With hybrid DFT (HSE06), we obtain for Cs2AgVS4 (space group Fddd) a calculated smallest direct gap of 2.65 eV.